Calculated properties

With r2SCAN meta-GGA, we obtain for HfZrV6Ge4 [Amm2] a longest distance from V to its first shell of neighbours of 3.312 Å. Calculations on V2NiAl2B2 [No. 65] ((001) plane strained biaxially by -1%) with r2SCAN meta-GGA yield a longest distance from V to its first shell of neighbours of 2.233 Å and a strain normal to the (001) plane of 0.723 %. Calculations on NaLiV2Se3S [C2/m] (+3% biaxial strain in the (001) plane) with HSE06 hybrid DFT yield a longest distance from V to its first shell of neighbours of 2.517 Å and a strain normal to the (001) plane of -1.361 %. Calculations on VS3 [No. 2] with rVV10 yield a longest distance from V to its first shell of neighbours of 2.628 Å. Calculations on SrSbVO5 [P-1] (-2% biaxial strain in the (100) plane) with HSE06 hybrid DFT yield a longest distance from V to its first shell of neighbours of 1.749 Å and a strain normal to the (100) plane of 0.883 %. Calculations on CrB-type VB [Cmcm] (-1.5% uniaxial strain along [010]) with r2SCAN meta-GGA yield a longest distance from V to its first shell of neighbours of 2.283 Å and a mean transverse strain of 0.220 %. Calculations on Hf2TiVO8 [No. 25] with r2SCAN meta-GGA yield a longest distance from V to its first shell of neighbours of 1.984 Å. With DFT (PBEsol), we obtain for LaV2O6 [C2/m] (-1.5% biaxial strain in the (010) plane) a longest distance from V to its first shell of neighbours of 1.964 Å and a strain normal to the (010) plane of 0.459 %.